HSE06 on r2SCAN geometries gives a Ga atom (bonded to 5 O; 3.64 Å from the defect) at an O vacancy holding two H (charge +2; as one H on metal and a hydroxyl; the missing O was bonded to 2 Ga and 1 Zn; nearest metals Ga at 1.8 Å, Zn at 1.9 Å, Ga at 2.4 Å, In at 2.8 Å and Zn at 3.6 Å) in InGaZnO₄ quenched into the amorphous state at 270 K ps⁻¹ (remark: such values missed their lab check; a learned potential made the glass; includes a lasting rearrangement of the glass; the sign means little, as η is near 1) a ⁷¹Ga quadrupolar coupling constant C_Q of -21.0 MHz.
r2SCAN predicts that a Ga atom (bonded to 6 O; to 5 O without the defect; 3.98 Å from the defect) at an O vacancy (charge +2; the missing O was bonded to 3 Ga; nearest metals Ga at 2.1 Å, Ga at 2.4 Å, Ga at 3.0 Å, Ga at 3.2 Å and Ga at 3.5 Å) in Ga₂O₃ (amorphous) (remark: such values missed their lab check; a learned potential made the glass; the structure isn't a minimum in HSE06; includes a lasting rearrangement of the glass) has a ⁷¹Ga quadrupolar coupling constant C_Q of 17.8 MHz and an electric field gradient asymmetry parameter of 0.27.
LAK on r2SCAN geometries gives a Ga atom (bonded to 4 O; 3.86 Å from the defect) at interstitial H (charge -1; as a hydroxyl; nearest metals Ga at 2.3 Å, Zn at 2.5 Å, Ga at 2.8 Å, Zn at 2.8 Å and Ga at 2.9 Å) in amorphous mixed oxide of indium, gallium and zinc in the atomic proportions 1:3:2 (remark: such values missed their lab check; a learned potential made the glass; metals trap two of the electrons, and in HSE06 such forms are almost never as stable as charge +1) a ⁷¹Ga quadrupolar coupling constant C_Q of 15.5 MHz.